Ti13Te24 (space group P-1) / r2SCAN+rVV10 / formation energy per atom -0.8 eV atom⁻¹
KNpV2O8 (space group C2/m) / DFT (r2SCAN) / formation energy per atom -2.7 eV atom⁻¹
Co2Ni6Rh (space group C2/m) / DFT (r2SCAN) / formation energy per atom 0.0 eV atom⁻¹
C2PCl9 (space group R-3m) / r2SCAN+rVV10 / formation energy per atom -0.4 eV atom⁻¹
C8H7N3 (space group P21/c) / r2SCAN+rVV10 / formation energy per atom 0.0 eV atom⁻¹
C14H21NO2S (space group P1) / r2SCAN+rVV10 / formation energy per atom -0.2 eV atom⁻¹
Y2Cu2Al3 (space group C2/m) / DFT (r2SCAN) / formation energy per atom -0.5 eV atom⁻¹
BaIrPtGa2 (space group P4/nmm) / DFT (r2SCAN) / formation energy per atom -0.7 eV atom⁻¹
LaPt4Ga (space group Cmmm) / DFT (r2SCAN) / formation energy per atom -1.0 eV atom⁻¹
NaYbSiO4 (space group Pnma) / DFT (r2SCAN) / formation energy per atom -3.1 eV atom⁻¹
MgPdZn (space group Imma) / DFT (r2SCAN) / formation energy per atom -0.5 eV atom⁻¹
Ba3ErNp2O9 (space group Cm) / DFT (r2SCAN) / formation energy per atom -3.4 eV atom⁻¹
Pd7AgAu4 (space group P-1) / DFT (r2SCAN) / formation energy per atom -0.1 eV atom⁻¹
Zr2S3 (space group R-3) / DFT (r2SCAN) / formation energy per atom -1.8 eV atom⁻¹
Ir2AuZn4 (space group Cmmm) / DFT (r2SCAN) / formation energy per atom -0.3 eV atom⁻¹
V12ZnAl3 (space group Pmmm) / DFT (r2SCAN) / formation energy per atom -0.1 eV atom⁻¹